Q: What does r2SCAN+rVV10 give for C15H10Cl2N2O2 [No. 2]?
A: The distance to the next valence band is 0.00 eV.

Task: estimate the r²SCAN result for RbHPO3F [P21/c].
Answer: distance to the next valence band 0.00 eV

Q: What does r2SCAN+rVV10 give for Ag2SrTe2 [No. 15]?
A: The distance to the next valence band is 0.50 eV.

Q: What does r²SCAN give for SrThF6 [Fm-3m]?
A: The distance to the next valence band is 0.00 eV.

Q: What does r2SCAN+rVV10 give for C8H10N4O5 [No. 2]?
A: The distance to the next valence band is 0.00 eV.

Task: estimate the r²SCAN result for LaZr3F15 [R3m].
Answer: distance to the next valence band 0.02 eV

Q: What does r2SCAN+rVV10 give for CaTlRbCl6 [No. 149]?
A: The distance to the next valence band is 0.00 eV.

Q: What does r²SCAN give for ZnLi6Br8 [No. 225]?
A: The distance to the next valence band is 0.00 eV.

Q: What does r²SCAN give for WTiNa2O6 [No. 99]?
A: The distance to the next valence band is 0.16 eV.

Q: What does r2SCAN+rVV10 give for Nb3SI3Br4 [No. 156]?
A: The distance to the next valence band is 0.00 eV.

Q: What does r²SCAN give for TaBi3O7 [No. 20]?
A: The distance to the next valence band is 0.00 eV.

Task: estimate the r²SCAN result for HfY2O5 [No. 62].
Answer: distance to the next valence band 0.00 eV